Simulation summary

formula & symmetry & case & expt. & functional & formation energy per atom [eV atom⁻¹] \\
\hline
IrPtCu2 & P4/mmm & - & - & PBE & 0.12 \\
MgTi(BO3)2 & R-3 & - & - & HSE06 & -2.80 \\
Sc3Co3Ge2Si & P-62m & - & - & r²SCAN & -0.70 \\
Bi2CoCrO6 & R3 & - & - & r²SCAN & -1.53 \\
Ti2Ta3WOs4 & Cmmm & - & - & PBE & -0.45 \\
MnH2F3(HF2) & C2 & - & - & r2SCAN+U+rVV10 & -2.05 \\
KCdMn2O8 & R-3 & - & - & r²SCAN & -1.43 \\
CoPS & P213 & - & - & r2SCAN+rVV10 & -0.63 \\
TlS & Pna21 & - & TlS (I4/mcm): formation enthalpy = -52.72 kJ/mol (298 K) & r²SCAN & -0.29 \\
RbCu4S3 & P4/mmm & - & - & r²SCAN & -0.53 \\
Ni6Be3Si2 & R-3m & - & - & r²SCAN & -0.47 \\
Pt2SCl2 & I-4m2 & no spin & - & PBE & -0.49 \\
Bi4CuCoO8 & P4cc & - & - & r2SCAN+U & -1.28 \\
ordered Rb0.5Li0.5EuF3 & P4/nmm & - & - & PBE & -3.37 \\
FeTiO3 & Pnc2 & - & FeTiO3 (R-3): formation enthalpy = -1235.5 kJ/mol (298 K) & r2SCAN+U & -2.51 \\
BaThO3 & R-3c & - & - & r²SCAN & -3.62 \\
Ca2Ir2Pt7B5 & Cm & - & - & r²SCAN & -0.58 \\
Fe2Co2N & P4/mmm & - & - & r²SCAN & -0.01 \\
CaGd2Te2S2 & R-3m & - & - & r2SCAN+D3 & -2.10 \\
RbSrBr3 & R-3c & - & - & r²SCAN & -2.24 \\
Si2O3(OH)2·2H2O & Pna2_1 & - & H6Si2O7 (phase not stated): formation enthalpy = -611.2 kcal/mol (298 K) & r2SCAN+rVV10 & -1.83 \\
Mo2OF4 & Cmmm & - & - & r2SCAN+U & -2.36 \\
Ca2Mn2Ni15 & R-3m & - & - & r²SCAN & -0.10 \\
CoRhGe & Cmcm & - & - & r²SCAN & -0.26 \\